Computed values

r2SCAN molecular dynamics predicts that a PKA on the Al sublattice of cubic AlAs (aluminum arsenide) (F-43m) (bonded to 4 As, 144-atom cell at 0 K, kicked about 3° off [110], 38° from pointing at a bonded neighbour, on a line that passes 0.2 Å from the Al atom 4.0 Å ahead) has a peak kinetic energy of any non-PKA atom (6.91 eV recoil) of 1.4 eV, a peak kinetic energy of any non-PKA atom (8.29 eV recoil) of 1.3 eV, a peak kinetic energy of any non-PKA atom (9.95 eV recoil) of 1.4 eV, a peak kinetic energy of any non-PKA atom (10.9 eV recoil) of 1.5 eV and a peak kinetic energy of any non-PKA atom (11.9 eV recoil) of 1.5 eV.